Q: What does DFT-PBEsol give for tetragonal PdTe in No. 84?
A: The average DOS within approximately ±0.4 eV of the Fermi level is 0.306 states/eV per atom.

Task: estimate the DFT-PBEsol result for rhombohedral La2Zn17 in No. 166.
Answer: average DOS within approximately ±0.4 eV of the Fermi level 0.269 states/eV per atom